Task: estimate the rVV10 result for zinc indate (R3m, No. 160).
Answer: formation energy per atom -1.60 eV atom⁻¹

Q: What does r2SCAN+D3(BJ) give for K2MgGeSe4 (I-42m) (remark: doubtful: it includes the strain energy of another functional's geometry)?
A: The formation energy per atom is -1.15 eV atom⁻¹.

Task: estimate the DFT-HSE06 result for Br2Li4NNa (R-3m, No. 166).
Answer: formation energy per atom -1.04 eV atom⁻¹

Task: estimate the DFT (LDA) result for ordered Mg0.5Zn0.5ZrRh (Imma, No. 74) (remark: doubtful: it includes the strain energy of another functional's geometry).
Answer: formation energy per atom -0.51 eV atom⁻¹

Q: What does MS-B86bl give for K2O6WZr (Fm-3m, No. 225)?
A: The formation energy per atom is -2.38 eV atom⁻¹.

Q: What does DFT-PBEsol give for BiLuO2Y (I4mm, No. 107)?
A: The formation energy per atom is -2.73 eV atom⁻¹.

Task: estimate the vdW-DF-cx result for InGaAl4N6 (Cm) (remark: doubtful: it includes the strain energy of another functional's geometry).
Answer: formation energy per atom -1.22 eV atom⁻¹

Task: estimate the DFT-PBEsol result for Cd4PbS3Te2 (R3m).
Answer: formation energy per atom -0.42 eV atom⁻¹

Task: estimate the DFT-HSE06 result for Cd5Mg2S7 (R3m, No. 160).
Answer: formation energy per atom -1.01 eV atom⁻¹

Q: What does r2SCAN+D3(BJ) give for Hf2ZrTiS8 (Pm)?
A: The formation energy per atom is -1.79 eV atom⁻¹.

Q: What does DFT-PBEsol give for Cl6MgScTl (P312, No. 149)?
A: The formation energy per atom is -1.86 eV atom⁻¹.

Task: estimate the rVV10 result for Br6Ge2Sr (C2/m, No. 12).
Answer: formation energy per atom -1.37 eV atom⁻¹